Simulation summary

Task: estimate the PBEsol result for ordered Ba₃Mg₀.₅Zn₀.₅Se₄ [R32].
Answer: formation enthalpy -1.74 eV atom⁻¹

Task: estimate the r2SCAN result for LaZrCu₂Ga₂ [P6̄m2].
Answer: formation enthalpy -0.52 eV atom⁻¹